First-principles data

Al3Ni (Pnma), exchange of a host Al atom with a neighboring Al vacancy, equivalent initial and final sites (Al, 8d), hop length 2.83 Å, fractional Δx = 0, Δy = -0.39, Δz = 0 by r²SCAN + a wind-force scattering model (remark: this method missed its lab check; its sign is often wrong in transition metals) -> electron-wind coefficient K, the wind's effective charge times the resistivity (negative if pushed along the electron flow) (current along the jump) -37 μΩ cm
Al2O3 on (0001) Al0.25Ga0.75N, N atom (bonded to 3 Ga at 1.87 to 1.98 Å and 1 Al at 1.94 Å; 3.2 Å from the defect's centre; 6.1 Å into the Al0.25Ga0.75N from the interface at the N face (000-1) of Al0.25Ga0.75N) at an N vacancy (charge +3; 6.1 Å into the Al0.25Ga0.75N from the interface at the N face (000-1) of Al0.25Ga0.75N) in a stack by HSE06 (remark: one small model of the interface; the glass has partly ordered) -> intrinsic-atomic-orbital (IAO) charge of N (ground state) -0.89 e
gallium arsenide (F-43m), slip by 1/6[11-2] on the (111) plane, glide-set slip by LDA on r²SCAN geometries (remark: not checked against measurements) -> unstable stacking fault energy (relaxed only along the normal) 1358 mJ/m², fault energy after the whole slip (relaxed only along the normal) 50.9 mJ/m²
amorphous Si3N4, one H2 molecule, at one cell's lowest site, centred 2.55 Å from the nearest atom of the undisturbed glass, closest contact H to N 2.20 Å, at rest by r²SCAN+rVV10 (remark: a learned potential made the glass; for the intact gas, which may also react with the glass) -> Bader charge of the molecule -0.02 e, bond length in the molecule 0.753 Å, largest displacement of an atom of the glass 0.04 Å, strain energy of the glass 0.02 eV